First-principles data

Q: What does PBEsol give for HfTi2N [Cmmm] (remark: without LO-TO splitting)?
A: The top zone-centre optical mode is 663 cm⁻¹.

Task: estimate the PBEsol result for BaZnTiSe4 [P4/nbm] (remark: without LO-TO splitting).
Answer: top zone-centre optical mode 349 cm⁻¹

Q: What does MACE-MPA-0 (machine-learned potential) give for Ni5Pt6P [Immm, #71] (remark: without LO-TO splitting)?
A: The top zone-centre optical mode is 224 cm⁻¹.

Q: What does PBEsol give for Au5Ta [P4/mmm, #123] (remark: without LO-TO splitting)?
A: The top zone-centre optical mode is 172 cm⁻¹.

Task: estimate the PBEsol result for NiCo2Fe3 [P3m1, #156] (remark: not the ground state; without LO-TO splitting).
Answer: top zone-centre optical mode 287 cm⁻¹

Task: estimate the PBEsol result for ZnCo2Y [R3m, #160] (remark: without LO-TO splitting).
Answer: top zone-centre optical mode 248 cm⁻¹

Q: What does PBEsol give for RaRhF6 [R-3m] (remark: without LO-TO splitting)?
A: The top zone-centre optical mode is 583 cm⁻¹.

Task: estimate the PBEsol result for NbZr3N3 [Cmcm, #63] (remark: without LO-TO splitting).
Answer: top zone-centre optical mode 568 cm⁻¹

Q: What does PET-OMAD-S (machine-learned potential) give for Pb3Mg2S3Se2 [R3m, #160] (remark: without LO-TO splitting)?
A: The top zone-centre optical mode is 294 cm⁻¹.

Task: estimate the MACE-MPA-0 (machine-learned potential) result for In3PSb2 [Cm, #8] (remark: without LO-TO splitting).
Answer: top zone-centre optical mode 286 cm⁻¹

Q: What does PBEsol give for Zr2MgAs2 [P4/mbm, #127] (remark: without LO-TO splitting)?
A: The top zone-centre optical mode is 255 cm⁻¹.

Q: What does PBEsol give for Ta2NbW5 [I4/mmm] (remark: without LO-TO splitting)?
A: The top zone-centre optical mode is 258 cm⁻¹.

Task: estimate the MACE-MPA-0 (machine-learned potential) result for Al2FeMn [Fm-3m, #225] (remark: without LO-TO splitting).
Answer: top zone-centre optical mode 252 cm⁻¹

Task: estimate the PET-MAD-S 1.6 (machine-learned potential) result for InY3Mg2 [P-3m1, #164] (remark: without LO-TO splitting).
Answer: top zone-centre optical mode 229 cm⁻¹

Task: estimate the PBEsol result for AlFeCr2 [F-43m, #216] (remark: doubtful; without LO-TO splitting).
Answer: top zone-centre optical mode 396 cm⁻¹

Task: estimate the PET-OMat-S (machine-learned potential) result for Ni5Ge [C2/m, #12] (remark: without LO-TO splitting).
Answer: top zone-centre optical mode 286 cm⁻¹